Crystal	Space group	Functional	Yttrium 4d occupation number per atom	Band center ε_4d − EF of occupied Y states [eV]	Scandium 3d occupation number per atom	Band center ε_3d − EF of occupied Sc states [eV]	Chromium 3d occupation number per atom	Band center ε_3d − EF of occupied Cr states [eV]
YScCr2B8	Pmc21, No. 26	r²SCAN	2.1	-4.11	1.7	-3.23	5.0	-2.67